Calculated properties

Formula  Symmetry  System  Theory  Wire-grid extinction ratio at 248 nm [dB]  Wire-grid transmittance at 248 nm [%]
CoFe<sub>7</sub>  Im-3m, No. 229  -  Meep, on r²SCAN  22.1  52
K2NiF4-type FeSr<sub>2</sub>O<sub>4</sub>  -  -  Meep, on r²SCAN  4.3  71
orthorhombic perovskite FeTbO<sub>3</sub>  -  -  Meep, on r²SCAN+U with the gap of HSE06  26.1  44
CdCuPd<sub>2</sub>  P4/mmm, No. 123  -  Meep, on r²SCAN  19.2  42
O'3-NiNaO<sub>2</sub>  C2/m, No. 12  gap: G0W0, wavelength: 248, period: 100, width: 30, height: 150  Meep, on r²SCAN+U with the gap of VASP's G₀W₀@r²SCAN  15.9  44
CoScSi  Pnma, No. 62  -  Meep, on r²SCAN  31.6  45
GdRhIn2  Cmcm  -  Meep, on r²SCAN  25.7  46
Ta<sub>4</sub>CN<sub>3</sub>  Pm-3m, No. 221  -  Meep, on r²SCAN  22.4  48
In<sub>2</sub>NiGeO<sub>6</sub>  P2<sub>1</sub>/c, No. 14  -  Meep, on r²SCAN+U with the gap of HSE06  6.7  78
Bi<sub>4</sub>Ca<sub>3</sub>  Fdd2, No. 43  -  Meep, on r²SCAN  23.1  45
ReAl12  Im-3  -  Meep, on r²SCAN  25.9  61
AuCu3-type In<sub>3</sub>Y  Pm-3m, No. 221  -  Meep, on r²SCAN  23.6  51
V<sub>2</sub>ScO<sub>6</sub>  Cm, No. 8  -  Meep, on r²SCAN+U with the gap of HSE06  10.6  69
RuSrO<sub>4</sub>  I4<sub>1</sub>/a, No. 88  gap: G0W0, wavelength: 248, period: 100, width: 30, height: 150  Meep, on r²SCAN with the gap of VASP's G₀W₀@r²SCAN  25.6  49
Mn5Ga3  Cmmm  -  Meep, on r²SCAN  27.6  47
SnRh<sub>2</sub>Mg  Fm-3m, No. 225  -  Meep, on r²SCAN  27.9  45